Q: What does r2SCAN+rVV10 give for a (100)-cut slab of B1-MgO (Fm-3m) with 8 cationic layers and vacuum on both sides (at -2% biaxial strain, bare) (remark: the same calculation in HSE06 missed its lab check; the k-mesh can miss a band edge)?
A: The ionization energy (IE) from the bulk VBM to the mean vacuum level of the two faces is 5.40 eV.

Task: estimate the transition-state theory on ωB97M-V//r2SCAN+rVV10 result for an inhibitor layer of diethyl sulfide (bound by Et2S → Et2S*) on amorphous HfO2 with 6.7 OH per nm² (1.19 nm² cell, 0.8 molecules per nm²) (remark: r2SCAN+rVV10 missed its lab check on layers' densities and losses; one patch of a glass that a learned potential made; this layer may not form).
Answer: log10 of the first-order rate constant for molecular desorption in s⁻¹ at 150 °C 2.9, log10 of the first-order rate constant for molecular desorption in s⁻¹ at 250 °C 5.6, log10 of the first-order rate constant for molecular desorption in s⁻¹ at 350 °C 7.4 and log10 of the first-order rate constant for molecular desorption in s⁻¹ at 450 °C 8.7

Task: estimate the DFT (PBEsol) result for w-ZnO with a 180° domain wall on (101̄0) (the zigzag inversion boundary IDB*, at +1% biaxial strain across the polar axis) (remark: not checked against measurements).
Answer: domain wall energy density 150.5 mJ/m², domain-wall migration barrier per unit area 199.6 mJ/m² and difference in polarization between the domains on either side of the wall 162.2 μC/cm2

Q: What does r2SCAN-D4//PBE0-D3(BJ) give for the gas-phase reaction MgClBr → MgCl + Br (remark: not checked against measurements)?
A: The bond dissociation enthalpy at 298 K is 396.4 kJ/mol.

Task: estimate the HISS + transition-state theory with a kT/h prefactor result for a Si dangling bond (backed by three Si, a centre of the Pb family) near the interface of Si₂N₂O on (001)-oriented Si (0.8 Å into the Si from interface 1, total charge 0, reaction: Si-H + HF → Si-F + H2) (remark: one path at one site in one model; an end point may not be fully relaxed; more than one step, with one saddle converged; not checked against measurements).
Answer: log10 of the ZPE-corrected reverse rate constant in s⁻¹ at 125 °C -4.8 and log10 of the ZPE-corrected reverse rate constant in s⁻¹ at 400 °C 2.6

Task: estimate the r2SCAN ΔSCF result for F on O's site next to a vacancy of Ge in rutile GeO2 [P42/mnm] (charge -3, atom: O with 2 Ge at 1.75 to 1.76 Å, 2.0 Å from the defect) (remark: such values missed their lab check).
Answer: O 1s binding energy shift with respect to the pristine bulk -2.64 eV, O 1s initial-state CLS vs. defect-free bulk -2.84 eV and screening contribution to the O 1s binding-energy shift with respect to the pristine crystal 0.20 eV

Task: estimate the ωB97M-V/SMD//B3LYP-D4 result for the first transition state in the aqueous oxidation of the Ge-Si bond of Ge(SiH3)(OH)2-SiH3 (a cluster model of SiGe) by HO2⁻ (1 further explicit water, etchant at 1 mol/L, multistep oxidation; at this point: Si-O forms).
Answer: Wiberg index of the scissile Ge–Si bond to the leaving group 0.93, partial charge on the central Ge from IAO population analysis 0.83 e and q_IAO(leaving Si) 0.47 e

Task: estimate the r2SCAN+rVV10 result for one triplet O2 molecule in amorphous silicon oxycarbide with 9% C and no H (modelled as Si42C10O64) (at one cell's lowest site, centred 3.1 Å from the nearest atom of the undisturbed glass, closest contact O to O 3.02 Å) (remark: not checked against measurements; the glass is a bond-switching model; the search can miss sites where the gas takes an electron or reacts).
Answer: solution energy (relative to the free gas, negative if bound) -0.30 eV and zero-point correction to the dissolution energy 0.02 eV